Computed values

According to r2SCAN, YNiAs (P-6m2) has a mean Bader basin volume (Y) of 15.1 Å³, a mean Bader basin volume (Ni) of 16.7 Å³ and a mean Bader basin volume (As) of 22.9 Å³.
At the r2SCAN shifted to the HSE06 gap level, Tl3NaF6 (No. 225) shows an onset of direct absorption at 10 per μm of 4.93 eV, a direct absorption at 589 nm of 0.00 per μm and an efficiency of an ideal solar cell 0.5 μm thick by direct absorption of 0.0 %.
According to r2SCAN shifted to the HSE06 gap, RaPb(BO3)2 (R-3) has a refractive index at 589 nm (across c) of 1.93 and a refractive index at 589 nm (along c) of 1.81.
According to r2SCAN, Ga4Pt4Pd5 (No. 87) has a states at the Fermi level per eV per atom of its element (Pd 4d) of 0.26, a states at the Fermi level per eV per atom of its element (Pt 5d) of 0.37, a states at the Fermi level per eV per atom of its element (Ga 4s) of 0.065 and a states at the Fermi level per eV per atom of its element (Ga 4p) of 0.28.
At the r2SCAN+rVV10 level, Al2Te5 (No. 87) shows a shear modulus of 20.6 GPa, a Young's modulus of 47.8 GPa, a Poisson ratio of 0.16, a density of 5.16 g/cm³, a hydrostatic bulk modulus of 22.4 GPa and a universal anisotropy index of 0.35.
At the r2SCAN level, AuRhTa2 (No. 123) shows a states at the Fermi level per eV per atom of its element (Ta 5d) of 1.08, a states at the Fermi level per eV per atom of its element (Rh 4d) of 0.47 and a states at the Fermi level per eV per atom of its element (Au 5d) of 0.16.
At the r2SCAN level, BiKRbCs (No. 216) shows a r2SCAN gap without the coupling of 1.04 eV.
At the r2SCAN level, AlMnCr (No. 156) shows a nearest neighbours (Cr–Mn) of 2.52 Å and a nearest neighbours (Al–Al) of 2.67 Å.
At the r2SCAN level, L10 PdMn shows a mean interband ε2 from 800 to 2500 nm of 20.
At the r2SCAN+rVV10 level, SnTl3Na3I8 (No. 166) shows a field gradient Vzz (Sn) of 0.25 ×10²¹ V/m² and a field gradient's asymmetry (Sn) of 0.00.
According to r2SCAN+rVV10, C13H9ClN2O2 (No. 4) has a hole mass (along b) of 3.6 m_e and a hole mass (along a) of 7.1 m_e.
At the r2SCAN+rVV10 level, C6H12O2N2 (P-1) shows a mean Bader basin volume (C) of 7.0 Å³, a mean Bader basin volume (H) of 5.0 Å³, a mean Bader basin volume (O) of 15.9 Å³ and a mean Bader basin volume (N) of 15.6 Å³.
At the r2SCAN level, NiMnScP2 (No. 119) shows a permittivity at 633 nm (ε1) of -2.7 and a permittivity at 633 nm (ε2) of 21.
At the r2SCAN level, Sc2Ir5GeSi2 (P4/mbm) shows an interband ε2 (0.5 eV) of 43, an interband ε2 (0.75 eV) of 21, an interband ε2 (1 eV) of 15, an interband ε2 (1.25 eV) of 13, an interband ε2 (1.5 eV) of 13 and an interband ε2 (2 eV) of 14.
At the r2SCAN+U+rVV10 level, CsCoCl3 (cesium trichlorocobaltate(II)) (No. 194) shows an electron mass (in the ab plane) of 36 m_e.
At the r2SCAN level, Ir2RuCo2 (No. 164) shows a volume of 12.9 Å³/atom.
According to r2SCAN, La4C7 (No. 14) has a volume of 17.6 Å³/atom.
According to r2SCAN, SrRh2Al3 (Cmcm) has a colour CIELAB (L*) of 78, a colour CIELAB (a*) of 1, a colour CIELAB (b*) of 11 and a colour CIELAB (C*) of 11.
At the r2SCAN level, Rh4MoZr5 (No. 123) shows a plasma frequency of 4.40 eV, a rms Fermi velocity of 4.37 ×10⁵ m/s, a resistivity times mean free path of 11.9 ×10⁻¹⁶ Ω m², a lowest plasma frequency of 2.94 eV, a highest plasma frequency of 4.97 eV and a resistivity times mean free path along best axis of 9.23 ×10⁻¹⁶ Ω m².
At the r2SCAN+U shifted to the HSE06 gap level, CoLi2Na2TeO6 (No. 5) shows an onset of direct absorption at 1 per μm of 4.39 eV, a computed onset above band gap of 0.79 eV, an onset of direct absorption at 10 per μm of 5.26 eV, a direct absorption at 589 nm of 0.00 per μm and an efficiency of an ideal solar cell 0.5 μm thick by direct absorption of 0.0 %.
According to r2SCAN+rVV10, C13H9N3O4Se (No. 2) has a mean Bader charge (C) of 0.22 e, a mean Bader charge (H) of 0.16 e, a mean Bader charge (O) of -0.86 e, a mean Bader charge (N) of -0.67 e and a mean Bader charge (Se) of 1.12 e.
According to r2SCAN, Sc5As2Se (No. 62) has a field gradient Vzz (As) of -3.38 ×10²¹ V/m², a field gradient's asymmetry (As) of 0.91, a quadrupole coupling size (As) of 25.5 MHz, a highest NQR line (As) of 14.4 MHz, a field gradient Vzz (Se) of 5.70 ×10²¹ V/m² and a field gradient's asymmetry (Se) of 0.01.
According to r2SCAN, AlFeY4 (No. 12) has an elastic constant (C44) of 14.1 GPa, an elastic constant (C55) of 21.8 GPa, an elastic constant (C66) of 15.7 GPa, an elastic constant (C15) of -2.1 GPa, an elastic constant (C25) of -3.2 GPa and an elastic constant (C35) of 13.7 GPa.
According to r2SCAN, D88 pentamolybdenum trisilicide has a nearest neighbours (Mo–Si) of 2.50 Å and a nearest neighbours (Mo–Mo) of 2.52 Å.